Computed values

compound & space group & case & functional & result \\
\hline
3R-MoS2 & R3m & Mg on Mo's site & r2SCAN+rVV10 & shortest Mg–S separation, defect charge 0 2.50 angstrom; Mg dopant offset from the lattice site at q = 0 0.02 angstrom; shortest Mg–S separation, defect charge -1 2.49 angstrom; Mg dopant offset from the lattice site at q = -1 0.02 angstrom; shortest Mg–S separation, defect charge -2 2.49 angstrom; Mg dopant offset from the lattice site at q = -2 0.01 angstrom \\
wurtzite CdS & P63mc & interstitial Mg & DD-RSH-CAM & shortest Mg–S separation, defect charge +2 2.58 angstrom \\
2H-WS$_2$ & - & Mg$_{\mathrm{W}}$ defect & DD-RSH-CAM & shortest Mg–S separation, defect charge 0 2.47 angstrom; Mg dopant offset from the lattice site at q = 0 0.02 angstrom; shortest Mg–S separation, defect charge -1 2.47 angstrom; Mg dopant offset from the lattice site at q = -1 0.03 angstrom \\
1T-HfS2 & P-3m1 & interstitial Mg & DD-RSH-CAM & shortest Mg–S separation, defect charge +2 2.55 angstrom \\